Computed values

hybrid DFT (HSE06) gives interstitial O near the Al₂O₃/Ga-terminated GaAs(001) interface (0.7 Å into the GaAs from interface 2, the lower cation-terminated (001) face of GaAs against Al2O3, bonded to 4 Al at charge 0, bonded to 2 Al at charge -2) (remark: one site in one model; shallow levels aren't counted; the defect moves or rebonds away from this site; its depth differs with its charge) a stable charge state at the VBM of GaAs of 0.00 e and a stable charge state at the CBM of GaAs of -2 e.